Computed values

IrB (Cmcm), Mn substituting for Ir, 1 in 16; r²SCAN+rVV10; DOS within ~0.4 eV of EF 0.147 states/eV per atom
Mg₃Y₃CuSi₂ (P6̄2m, no. 189), neutral Mg(Si) defect, 27-site supercell, all Δμ = 0 relative to the elemental phases; DFT-r2SCAN; defect formation enthalpy ΔHf 2.65 eV
Ru₂SnPb₃ (Fmm2, no. 42); r²SCAN+rVV10; theoretical bandgap 0.00 eV
PdNb2S2Se4 (C2/m), sheet, 1 layer; DFT-HSE06 (remark: doubtful); work function Φ 5.43 eV